Lu6AsS4 (Cmcm) | SOGGA | electronic density of states near the Fermi level (within about 0.4 eV) 0.515 states/eV per atom
theta-tantalum nitride | r2SCAN+rVV10 | electronic density of states near the Fermi level (within about 0.4 eV) 0.040 states/eV per atom
Ag3Zn4Al4 (P-1) | r2SCAN meta-GGA | electronic density of states near the Fermi level (within about 0.4 eV) 0.287 states/eV per atom
MgPd2Au5 (Pbam), neutral antisite gold on the palladium sublattice (Au(Pd)), periodic cell with 32 atoms | DFT (PBEsol) | electronic density of states near the Fermi level (within about 0.4 eV) 0.275 states/eV per atom